Calculated properties

Q: What does HSE06 on r2SCAN geometries give for an In atom (bonded to 5 O at 2.02 to 2.31 Å) in amorphous In-Ga mixed oxide with a molar In-to-Ga ratio of 3:1 (quenched sample no. 1, free of defects) (remark: such values missed their lab check, which had only other elements; a learned potential made the glass)?
A: The C_Q(¹¹⁵In) is 190 MHz.

Q: What does LAK on r2SCAN geometries give for a Ga atom (bonded to 4 O; 3.39 Å from the defect) at an O vacancy (charge +2; the missing O was bonded to 2 In and 1 Ga; nearest metals In at 1.9 Å, In at 2.5 Å, Ga at 2.7 Å, Ga at 3.4 Å and In at 3.8 Å) in amorphous InGaZnO4 of low density (4.75 g/cm³) (remark: such values missed their lab check; a learned potential made the glass)?
A: The ⁷¹Ga quadrupolar coupling constant C_Q is -16.5 MHz.

Q: What does RPBE give for F at the Σ7 (321)/[-111] symmetric tilt GB in bcc Mo (1 solute atom per 0.93 nm²) (remark: only its sign in r2SCAN was checked against measurements)?
A: The Rice-Wang ΔW_sep per solute, no solute migration to a better surface site after cleavage (< 0 embrittling) is -3.42 eV.

Task: estimate the RPBE ΔSCF on r2SCAN+rVV10 geometries result for a surface Ru atom (bonded to 9 Ru, and to C of the adsorbate; 1.2 Å below the adsorbate-free surface's top heavy atom) beside intact adsorbed (2,4-dimethylpentadienyl)(ethylcyclopentadienyl)ruthenium on (2×2)-O/Ru(0001) (0.25 ML, hcp hollow) (0.99 nm⁻² coverage) (remark: its lab check passed, but had no case like this).
Answer: Ru 3d5/2 BE (vs. E_F, one-point calibration to experiment) 279.62 eV and Ru 3d5/2 binding energy shift relative to the substrate peak -0.38 eV

Task: estimate the ωB97M-V/SMD//B3LYP-D4 with 12 explicit outer waters result for the aqueous-phase redox equilibrium [SnF2(OH)3(H2O)]⁻ + 2 e⁻ + 2 H⁺ ⇌ [SnF2(OH)]⁻ + 3 H2O (remark: the method's mean absolute error on like measurements is 0.19 V).
Answer: E°_red (vs. SHE) 0.12 V

Task: estimate the ωB97M-V//ωB97X-D3(BJ) result for gaseous V(OMe) (name: methoxovanadium) (remark: not checked against measurements).
Answer: vertical ionization potential 6.62 eV, adiabatic ionization energy 6.41 eV, EA (vertical) 0.69 eV, EA (adiabatic) 0.75 eV and vertical detachment energy of the anion 0.77 eV

Q: What does r2SCAN give for an O atom (bonded to 1 In, 1 Ga and 2 Zn; 2.74 Å from the defect) at an O vacancy (charge 0; the missing O was bonded to 2 In and 2 Zn; nearest metals Zn at 1.7 Å, In at 1.8 Å, In at 2.0 Å, Zn at 2.4 Å and Zn at 3.1 Å) in amorphous In-Ga-Zn oxide (In:Ga:Zn = 5:1:6) (remark: not checked against measurements; a learned potential made the glass; with the core hole its sign may differ)?
A: The O 1s binding energy shift in the initial-state approximation, relative to the O mean in the pristine film is 0.39 eV and the O 1s binding energy shift in the initial-state approximation, relative to the same atom without the defect is 0.00 eV.

Q: What does PBEsol on r2SCAN geometries give for Na impurity in tungsten [Im-3m] (remark: the same calculation in r2SCAN missed its lab check on differences between solutes)?
A: The equilibrium E_a for diffusion via vacancies, from the ground-state site is 4.89 eV.

Task: estimate the HSE06-D3(BJ)//r2SCAN+rVV10 result for the reaction C4H10O3P* + H2O → BuPO3H2 + OH* at a full inhibitor layer of butylphosphonic acid (bound by BuPO3H2 + OH* → PC4H10O3* + H2O; 3.4 per nm²) on amorphous SiO2 surface with an OH density of 4.1 nm⁻² (surface cell area 1.45 nm²) (remark: r2SCAN+rVV10 missed its lab check on layers' densities and losses; one patch of a glass that a learned potential made; the saddle covers only part of the step; the slab has a lower form; the top comes before the co-reactant splits).
Answer: activation energy from the adsorbed state 1.42 eV and E_TS relative to the separated reactants 0.58 eV

Task: estimate the RPBE result for F solute at the CSL-matched Mo(110)‖Ti(0001) interface (solute coverage 1 atom per 1.05 nm², 15:14 coincidence cell, 0.4° rotation, Ti strained 1.4% and -0.6%) (remark: the same calculation in r2SCAN missed its lab check; an idealized interface, with no sites tried inside the Ti; the partner has distorted; a lower, rearranged form isn't counted; the host has moments that may be an artifact).
Answer: change in Griffith work of interfacial separation per solute atom (Rice-Wang, negative if embrittling), solute on the molybdenum fracture surface -0.63 eV

Q: What does ωB97M-V/SMD//B3LYP-D4 give for the aqueous oxidation of the Si-As bond of SiH2(OH)-AsH2 (a cluster model of arsenic-doped silicon) by peracetic acid (3 additional explicit water molecules, 1 M etchant, stepwise oxidation) (remark: this method missed its lab check; B3LYP-D4 and ωB97M-V disagree, so the saddle may be misplaced)?
A: The gas-phase electronic component of the free-energy barrier at 25 °C is 36.8 kJ/mol, the implicit solvation term in ΔG‡ (25 °C) is 7.0 kJ/mol, the zero-point vibrational energy (ZPVE) contribution to the Gibbs energy of activation at 25 °C is 1.6 kJ/mol, the thermal enthalpy term in the activation free energy at 25 °C is 1.4 kJ/mol and the −TΔ‡S (25 °C) is 46.7 kJ/mol.

Task: estimate the a collision-limit estimate on ωB97M-V//PBE0-D3(BJ) result for the gas-phase reaction [Ag(NEt2)]2 → 2 Ag(NEt2) (remark: not checked against measurements).
Answer: upper bound on log10(k∞/s⁻¹) at 200 °C -3.1, upper bound on log10(k∞/s⁻¹) at 300 °C 1.0 and upper bound on log10(k∞/s⁻¹) at 400 °C 3.9